Computed values

At the DFT-HSE06 level, an O vacancy with added H near the interface of amorphous Al2O3 on amorphous InGaZnO4 (5.1 Å into the amorphous Al2O3 from interface 2) (remark: one site in one model; the passivant doesn't stay bonded at the defect; this method missed its lab check) shows an isotropic hyperfine coupling constant A_iso of the 27Al nucleus with the most spin density, charge state +2 of 653.2 MHz.